Calculated properties

Formula	System	Method	Remark	Result
methylated amorphous SiO2 as a model for SiOCH, with 2.8 Si–CH3 nm⁻² and 1.4 OH nm⁻²	inhibitor layer of (dimethylamino)dimethyl(octyl)silane (bound by SiMe2(nOct)(NMe2) + H* → SiC10H23* + C2H7N), 1.45 nm² of surface per supercell	ωB97M-V//r²SCAN+rVV10	r2SCAN+rVV10 missed its lab check on layers' densities and losses; one more molecule would fit; one patch of a glass that a learned potential made; the slab may have a lower form	saturation coverage θ_sat (filled until no sites remain or further molecules gain over 0.6 eV less than the first) 0.7 molecules per nm²
amorphous Al2O3 surface with an OH density of 7.2 nm⁻²	inhibitor layer of 1,2-ethanedithiol (bound by ethanedithiol + OH* → C2H5S2* + H2O), 1.11 nm² of surface per supercell	ωB97M-V//r²SCAN+rVV10	r2SCAN+rVV10 missed its lab check on layers' densities and losses; one patch of a glass that a learned potential made; the full layer is unfavourable at 200 °C and 100 Pa; the slab has a lower form	saturation coverage θ_sat (filled until no sites remain or further molecules gain over 0.5 eV less than the first) 2.7 molecules per nm²
amorphous HfO2 surface with an OH density of 6.7 nm⁻²	inhibitor layer of 1-hexyne (bound by BuCCH + OH* → C6H9* + H2O), 1.19 nm² of surface per supercell	HSE06-D3(BJ)//r²SCAN+rVV10	r2SCAN+rVV10 missed its lab check on layers' densities and losses; one patch of a glass that a learned potential made; the full layer is unfavourable at 200 °C and 100 Pa	saturation coverage θ_sat (filled until no sites remain or further molecules gain over 0.7 eV less than the first) 5.0 molecules per nm²
bare Cu(111) surface	inhibitor layer of iodoethane (bound by EtI → C2H5* + I*), 1.48 nm² of surface per supercell	rev-vdW-DF2//r²SCAN+rVV10	r2SCAN+rVV10 missed its lab check on layers' densities and losses	saturation coverage θ_sat (filled until no sites remain or further molecules gain over 0.5 eV less than the first) 2.7 molecules per nm²
bare Mo(110) surface	inhibitor layer of butyl(dimethylamino)dimethylsilane (bound by SiMe2(nBu)(NMe2) → SiC8H20N* + ½ H2), 1.54 nm² of surface per supercell	optB88-vdW//r²SCAN+rVV10	r2SCAN+rVV10 missed its lab check on layers' densities and losses	saturation coverage θ_sat (filled until no sites remain or further molecules gain over 1.3 eV less than the first) 2.6 molecules per nm²
clean (100)-oriented TiN surface	inhibitor layer of (diethylamino)trimethylsilane (bound by SiMe3(NEt2) → SiC7H18N* + ½ H2), 1.78 nm² of surface per supercell	optB88-vdW//r²SCAN+rVV10	r2SCAN+rVV10 missed its lab check on layers' densities and losses; this layer may not form	saturation coverage θ_sat (filled until no sites remain or further molecules gain over 0.5 eV less than the first) 2.2 molecules per nm²
bare Ru(0001) surface	inhibitor layer of diethyl disulfide (bound by Et2S2 → 2 C2H5S*), 1.57 nm² of surface per supercell	rev-vdW-DF2//r²SCAN+rVV10	r2SCAN+rVV10 missed its lab check on layers' densities and losses	saturation coverage θ_sat (filled until no sites remain or further molecules gain over 2.2 eV less than the first) 2.5 molecules per nm²
bare W(110)	inhibitor layer of benzotriazole (bound by benzotriazole → C6H5N3*), 1.48 nm² cell	optB88-vdW//r²SCAN+rVV10	r2SCAN+rVV10 missed its lab check on layers' densities and losses; sensitive to the site	saturation coverage θ_sat (filled until no sites remain or further molecules gain over 2.0 eV less than the first) 2.0 molecules per nm²